- free-standing slab model of the anatase (I41/amd) TiO2 (101) surface containing 6 cation layers, 2×1 cell, bare, doped with 1 Hf for Ti per 39 Å² cell, dopants in the outermost cation layer: one-shot HSE06 on r2SCAN+rVV10 orbitals and geometries (remark: not checked against measurements; the k-mesh can miss a band edge) ionization potential (IP) at the face nearest the dopants 8.54 eV, ionization energy at the surface far from the dopants 8.40 eV
- unsupported 6-cation-layer slab model of the (100) surface of cubic fluorite CeO2 (Fm-3m), at +2% biaxial strain, bare: r2SCAN+rVV10 (remark: not checked against measurements; the k-mesh can miss a band edge) ionisation energy (mean of both faces) 7.11 eV, electron affinity averaged over both surfaces 5.33 eV, calculated electronic band gap (counting any surface states) 1.78 eV
- unsupported (11-20) slab of corundum-type α-Ga2O3 (space group R-3c) containing 10 cation layers, indexed on a 5.0 × 5.0 × 13.4 Å cell, bare: one-shot HSE06 on r2SCAN+rVV10 orbitals and geometries (remark: not checked against measurements; the k-mesh can miss a band edge) ionisation energy (mean of both faces) 8.28 eV, electron affinity averaged over both surfaces 4.65 eV, calculated electronic band gap (counting any surface states) 3.63 eV
- substrate-free Hf0.5Zr0.5O2 film with a thickness of 8 cation layers, cut parallel to the (101) plane of the polar Pca21 crystal, polar axis c, Hf and Zr in alternate planes, with 3 × (O replaced by NH) on each face per 37 Å² cell: r2SCAN+rVV10 (remark: not checked against measurements; it may have no barrier to the lower form; sensitive to the arrangement of H; only metastable; the k-mesh can miss a band edge) ionization energy at the positive polar face 3.69 eV, calculated electronic band gap (counting any surface states) 2.53 eV
- 2-cation-layer free-standing (100) slab of α-PbO2-structured SnO2 (Pbcn), indexed on a 4.7 × 5.7 × 5.2 Å cell, bare: HSE06 on r2SCAN+rVV10 geometries (remark: not checked against measurements; the k-mesh can miss a band edge) ionisation energy (mean of both faces) 9.04 eV, electron affinity averaged over both surfaces 6.13 eV, calculated electronic band gap (counting any surface states) 2.91 eV
- free-standing (101) slab of tetragonal (P42/nmc) ZrO2 with 6 cation layers, indexed on a 3.6 × 3.6 × 5.2 Å cell, with 2 H2O taken up on each face, doped with 1 La for Zr and 1 interstitial H per 45 Å² cell, dopants in the middle layers: one-shot HSE06 on r2SCAN+rVV10 orbitals and geometries (remark: not checked against measurements; sensitive to the arrangement of H; the k-mesh can miss a band edge) surface ionization potential on the side where the vacuum level lies higher 7.88 eV, IE (lower-E_vac face) 7.29 eV, electron affinity of the surface with the higher vacuum level 2.26 eV, lower-vacuum-level-side electron affinity 1.67 eV, calculated electronic band gap (counting any surface states) 5.62 eV
- free-standing (101) slab of tetragonal (P42/nmc) Hf0.5Zr0.5O2 with 6 cation layers, indexed on a 3.6 × 3.6 × 5.2 Å cell, Hf and Zr in alternate planes, with 2 H2O taken up on each face, doped with 1 La for Hf and 1 interstitial H per 45 Å² cell, dopants in the middle layers: one-shot HSE06 on r2SCAN+rVV10 orbitals and geometries (remark: not checked against measurements; sensitive to the arrangement of H; the k-mesh can miss a band edge) ionisation energy at the face with the higher vacuum level before doping 7.67 eV, ionization potential, face with the lower vacuum level before doping 6.66 eV, electron affinity on the side that had the higher vacuum level in the undoped film 2.42 eV, χ at the face whose vacuum level was lower before doping 1.41 eV, calculated electronic band gap (counting any surface states) 5.25 eV
- P-3m1 hexagonal La2O3 (0001) film, free-standing, 4 cation layers, indexed on a 3.9 × 3.9 × 6.1 Å cell, 2×2 cell, with 1 × (3 O replaced by 2 N) on each face per 53 Å² cell: r2SCAN+rVV10 (remark: the same calculation in HSE06 missed its lab check; the k-mesh can miss a band edge) mean bulk-based ionization potential (IP) of the top and bottom surfaces 5.38 eV